Calculated properties

rev-vdW-DF2 predicts that Mo(111) with adsorbed AlI has a shortest bond from adsorbate Al to surface Mo of 2.63 Å, a shortest bond from adsorbate I to surface Mo of 2.79 Å and a Al-I bond length within the adsorbate of 2.83 Å.